Simulation summary

Zn2Hg4TeSSe4 (Cm) (SL with (m, n) = (1, 1)) was studied in r²SCAN (remark: doubtful: the gap is so narrow that the bands may be crossed or inverted), where its computed band gap equals 0.05 eV.

Sc4Cu2ZnAl (R-3m) was studied in HISS, where its computed band gap equals 0.00 eV.

TiAuGeSi (P4/nmm) was studied in PBEsol+DMFT, where its computed band gap equals 0.00 eV.

MgZnSn2Sb4 (I-4) (1 + 1 superlattice) was studied in GW (G0W0 from r2SCAN), where its computed band gap equals 0.69 eV.

MoIrCo2 (Ama2) was studied in PBEsol+DMFT, where its computed band gap equals 0.00 eV.

Within PBEsol, CsRbZn2Sb2 (P-3m1) is found to have a computed band gap of 0.52 eV.

CaRhSiN (P4/nmm) was studied in PBEsol, where its computed band gap equals 0.00 eV.

Within HSE06, Cs2KCu3AsP (R3m) is found to have a computed band gap of 2.07 eV.